{"compound": "Ti6In2N", "space_group": "P4/mmm, No. 123", "system": "Ga_In, 1/8 substitution", "method": "HSEsol", "density of states within about 0.4 eV of the Fermi level [states/eV per atom]": 0.737}
{"compound": "D022 TaAl3", "system": "Bi substituting for Al (site 1 of 2), 1 in 27", "method": "r²SCAN", "density of states within about 0.4 eV of the Fermi level [states/eV per atom]": 0.236}
{"compound": "CuZnAs", "space_group": "Cmc21, No. 36", "method": "r²SCAN+D3(BJ)-ATM", "density of states within about 0.4 eV of the Fermi level [states/eV per atom]": 0.069}
{"compound": "Y2CoZn", "space_group": "Fm-3m", "method": "GGA-PBEsol", "density of states within about 0.4 eV of the Fermi level [states/eV per atom]": 0.729}
{"compound": "LaNiAl4Ge2", "space_group": "R-3m, No. 166", "method": "AM05", "density of states within about 0.4 eV of the Fermi level [states/eV per atom]": 0.257}
{"compound": "Ta6Nb2CN3", "space_group": "P2/m, No. 10", "system": "Ta_Nb^{0}, supercell of 24 atoms", "method": "r²SCAN", "density of states within about 0.4 eV of the Fermi level [states/eV per atom]": 0.396}
{"compound": "Sc3ZrO", "space_group": "Pm-3m, No. 221", "system": "V_O^{0}, supercell of 35 atoms", "method": "r²SCAN", "density of states within about 0.4 eV of the Fermi level [states/eV per atom]": 1.192}
{"compound": "Ti4C2PSe", "space_group": "P-6m2, No. 187", "method": "N12", "density of states within about 0.4 eV of the Fermi level [states/eV per atom]": 0.419}
{"compound": "Sn2Si2CGe3", "space_group": "Cmm2, No. 35", "method": "HISS", "density of states within about 0.4 eV of the Fermi level [states/eV per atom]": 0.005}
{"compound": "Ti4GaGe7", "space_group": "C2, No. 5", "method": "GAM", "density of states within about 0.4 eV of the Fermi level [states/eV per atom]": 0.289}
{"compound": "A15 V3Pd", "system": "Ru_V, 1/24 substitution", "method": "mBEEF", "density of states within about 0.4 eV of the Fermi level [states/eV per atom]": 1.237}
{"compound": "Nb5Te4", "space_group": "I4/m, No. 87", "system": "Ta_Nb (12-fold site), 1/15 substitution", "method": "r²SCAN", "density of states within about 0.4 eV of the Fermi level [states/eV per atom]": 0.601}
{"compound": "PtTa2S2Se4", "system": "P_Se (3-fold site) in a sheet, 12.5% P substitution", "method": "AM05", "density of states within about 0.4 eV of the Fermi level [states/eV per atom]": 0.259}
{"compound": "Sb8Te3", "space_group": "C2/m", "system": "neutral Sb vacancy (site 2 of 4), 33-atom cell", "method": "rVV10", "density of states within about 0.4 eV of the Fermi level [states/eV per atom]": 0.325}
{"compound": "Hf2TiGe2", "space_group": "P4/mbm, No. 127", "method": "HSE", "density of states within about 0.4 eV of the Fermi level [states/eV per atom]": 0.554}
{"compound": "Heusler Rh2CuSn", "system": "Pt_Rh, 1/16 substitution", "method": "r²SCAN+SOC", "density of states within about 0.4 eV of the Fermi level [states/eV per atom]": 0.379}
{"compound": "LuTi7Co8", "space_group": "Fd-3m, No. 227", "system": "two widely spaced dopants", "method": "GGA-PBEsol", "density of states within about 0.4 eV of the Fermi level [states/eV per atom]": 1.064, "spin polarisation near the Fermi level [%]": 8.42, "largest spin moment on one atom [μB]": 0.779, "interaction energy of the pair (negative for attraction) [eV]": 0.202}
{"compound": "Hf2PdAg3", "space_group": "P4mm, No. 99", "system": "Ag_Hf^{0} (next to 9 Ag and 1 Pd), supercell of 24 atoms", "method": "LDA", "density of states within about 0.4 eV of the Fermi level [states/eV per atom]": 0.432}
{"compound": "L12 AuCu3", "system": "Rh_Cu, 16.7% Rh substitution", "method": "HSE", "density of states within about 0.4 eV of the Fermi level [states/eV per atom]": 0.269}
{"compound": "La6Al2O", "space_group": "Fm-3m", "system": "neutral La-on-Al antisite, 36-atom cell", "method": "HSE12", "density of states within about 0.4 eV of the Fermi level [states/eV per atom]": 0.713}
{"compound": "SrAuAg2", "space_group": "R3m, No. 160", "system": "Pd_Ag (10-fold site), 1/16 substitution", "method": "r²SCAN", "density of states within about 0.4 eV of the Fermi level [states/eV per atom]": 0.317}
{"compound": "ordered PtS0.8Se0.6Te0.6", "space_group": "P1, No. 1", "method": "rev-vdW-DF2", "density of states within about 0.4 eV of the Fermi level [states/eV per atom]": 0.259}
{"compound": "PtPdV6Si2Ge2", "space_group": "Pm, No. 6", "method": "HISS", "density of states within about 0.4 eV of the Fermi level [states/eV per atom]": 0.367}
{"compound": "Ca2Fe3RuSi2P2", "space_group": "C2, No. 5", "method": "r²SCAN", "density of states within about 0.4 eV of the Fermi level [states/eV per atom]": 0.636, "energy of mixing from CaFe2SiP and CaRu2SiP in the I4mm structure [meV/atom]": 14.81}